formula & symmetry & case & method & remark & step dipole moment per period (positive if it lowers the work function) [D] \\
\hline
nickel disilicide & - & non-close-packed step running along [11$\bar{2}$] on the (111) surface, CaF2-type, no reconstruction, vicinal (597) with 13.3 Å wide terraces ending in a complete Si-Ni-Si trilayer, step one trilayer high, 2nd-lowest-energy edge (PBEsol, mid-range μ), minimum edge CN = 5 on Si, +1 Si per period vs. bulk plus terraces & r2SCAN+rVV10 on rescaled PBEsol geometries & such dipoles came out smaller than the few measured ones & -0.269 \\
nickel & Fm$\bar{3}$m & non-close-packed step running along [11$\bar{2}$] on the (111) surface, no reconstruction, monolayer-high, from the (243) vicinal surface with 7.3 Å wide terraces & r2SCAN+rVV10 on rescaled PBEsol geometries & such dipoles came out smaller than the few measured ones & 0.292 \\
titanium nitride & Fm$\bar{3}$m & open step along [11$\bar{2}$] on the Ti-terminated (111) surface, (153) vicinal surface, unreconstructed, single-layer step, terrace 4.5 Å, lowest-energy edge termination in PBEsol at midway chemical potentials, lowest-coordinated atom Ti with 3 neighbours, nonstoichiometric with +1 N per period w.r.t. bulk and terraces & r2SCAN+rVV10 on rescaled PBEsol geometries & run without spin, though a magnetic state lies lower; such dipoles came out smaller than the few measured ones & 1.038 \\
iridium & Fm$\bar{3}$m & step running along the [001] direction on the (110) facet, no reconstruction, monolayer-high, from the (210) vicinal surface with 4.1 Å wide terraces & LDA on rescaled PBEsol geometries & rough, as it depends on the slab's thickness; such dipoles came out smaller than the few measured ones & -0.015 \\